Computed values

| formula | system | functional | remark | result |
|---|---|---|---|---|
| monoclinic hafnium oxide | W-Si pair ($\mathrm{W_{Hf}}$–$\mathrm{Si_{Hf}}$), charge +1, spin 1/2, about C1 symmetry, nucleus: O with 1 W at 1.91 Å and 2 Hf at 2.23 to 2.28 Å, 1.91 Å from the atom with the most spin | DD-PBE0 on HSE06 geometries | - | isotropic ¹⁷O hyperfine coupling a 1.66 MHz; axial ¹⁷O hyperfine coupling b (A∥ = a + 2b) -5.33 MHz; quadrupole coupling eQVzz/h of ¹⁷O 2.11 MHz; net spin on the atom (in its Voronoi cell) 0.024 electrons |
| amorphous SiO$_{2}$ surface with 4.1 OH groups per square nanometer | reaction O-H* + SiH3Cl → O-SiH3* + HCl (first ligand exchange), simulation box cross-sectional area: 1.45 nm2 | HSE06-D3(BJ)//r2SCAN+rVV10 | r2SCAN+rVV10 missed its lab check on barriers; one patch of a glass that a learned potential made | activation barrier (from the adsorbed state) 1.09 eV; transition-state energy (relative to the separated reactants) 0.45 eV; reverse barrier (from the adsorbed products) 0.99 eV; overall barrier (largest rise from any state to a later one, desorption included) 1.09 eV |